{"formula": "W2Si", "sg": "I4/mcm, no. 140", "xc": "HSE06", "density of states within about 0.4 eV of the Fermi energy [states/eV per atom]": 0.464}
{"formula": "Ti3WMo2B4", "sg": "Amm2", "case": "neutral Mo-on-Ti antisite (10-fold site), 30-atom cell", "xc": "r2SCAN", "density of states within about 0.4 eV of the Fermi energy [states/eV per atom]": 0.304}